Computed values

With DFT-HSE06, we obtain for a nearest-neighbor Cd_Ga–P_N pair in wurtzite GaN (remark: Cd_Ga–P_N can rearrange into a lower defect) a net spin moment (charge 0) of 1 μB and a net spin moment (charge -1) of 0 μB.
Calculations on an In_Zn center in Au2ZnF8 (P21/c) with DD-RSH-CAM yield a transition level above valence band (+1/0) of 4.26 eV, a transition level below conduction band (+1/0) of 2.86 eV, a transition level above valence band (0/-1) of 6.53 eV and a transition level below conduction band (0/-1) of 0.59 eV.
Calculations on an O_i center in beta-K2SO4-type Ba2SiO4 with DFT-HSE06 (remark: further charges may be stable) yield a transition level above valence band (+1/0) of 0.96 eV, a transition level below conduction band (+1/0) of 5.46 eV, a transition level above valence band (0/-2) of 3.00 eV and a transition level below conduction band (0/-2) of 3.42 eV.
Calculations on F on O's site in gamma-BiB3O6 (P21/c) (site 4e at 0.23 0.58 0.94) with r2SCAN with HSE06 band edges yield a unpaired electrons (charge +1) of 0.00, a unpaired electrons (charge 0) of 1 and a unpaired electrons (charge -1) of 0.00.
With DFT-r2SCAN, we obtain for the (110) surface of SiB3 (Imma) (ending in half a plane of B over Si and 2 B) a tensile surface stress averaged over directions of 1.0 N/m.
With DFT-r2SCAN, we obtain for VGaO4 (C2/m) a theoretical band gap of 2.57 eV.
Calculations on ordered MgSnAs0.5P1.5 (100) (C2) (terminated by half a layer of P over MgSn) with r2SCAN+rVV10 yield a surface energy of 0.96 J/m².
With r2SCAN with HSE06 band edges, we obtain for W on Sr's site in Sr3WO6 (P21/c) (site 2a at 0 0 0) (remark: further charges may be stable) a unpaired electrons (charge +5) of 1, a unpaired electrons (charge +4) of 0.00 and a unpaired electrons (charge +3) of 1.